Calculated properties

## hexagonal AlMnNd$_3$S$_7$ [P6$_3$]
r²SCAN results
volume: 22 Å^3/atom

## monoclinic As$_2$Ba$_2$O$_5$ [P2$_1$/c]
r²SCAN results
volume: 18 Å^3/atom